Calculated properties

[HSE06] FeIr4 (space group I4/m) (remark: not the ground state): formation energy from the elements = -0.13 eV atom⁻¹
[MACE-MPA-0 (machine-learned potential)] NbRu3 (space group Pmm2): formation energy from the elements = -0.07 eV atom⁻¹
[PBEsol] Pt2CuLi (space group Pmmm): formation energy from the elements = -0.26 eV atom⁻¹
[SevenNet-0 (machine-learned potential)] Li2SiTeO6 (space group R3): formation energy from the elements = -1.91 eV atom⁻¹
[PET-OMat-S (machine-learned potential)] ZrTiSi (space group P-62m): formation energy from the elements = -0.77 eV atom⁻¹
[HSE06] Cd8S2Te5Se (space group P1): formation energy from the elements = -0.65 eV atom⁻¹
[PBEsol] TiZrCu2 (space group P4mm): formation energy from the elements = -0.13 eV atom⁻¹
[LDA] InAl6P7 (space group Imm2): formation energy from the elements = -0.57 eV atom⁻¹
[optB88-vdW] YZnAs (space group P-6m2): formation energy from the elements = -0.73 eV atom⁻¹
[rev-vdW-DF2] In4As3Sb (space group R3m): formation energy from the elements = -0.15 eV atom⁻¹
[r²SCAN+D3(BJ)-ATM] SrV2PdO8 (space group P-3): formation energy from the elements = -2.19 eV atom⁻¹
[WC] In2GaAl2N5 (space group Cm) (remark: doubtful: it includes the strain energy of another functional's geometry): formation energy from the elements = -0.83 eV atom⁻¹
[r2SCAN] ZrTi2CuO (space group I4/mcm): formation energy from the elements = -1.23 eV atom⁻¹
[TPSS] Sc2SeTe (space group R3m): formation energy from the elements = -1.39 eV atom⁻¹
[HSE06] Pt3Au (space group P-6m2) (remark: doubtful: it includes the strain energy of another functional's geometry): formation energy from the elements = 0.04 eV atom⁻¹
[PBEsol] CsAuTeSe2 (space group C2/c): formation energy from the elements = -0.46 eV atom⁻¹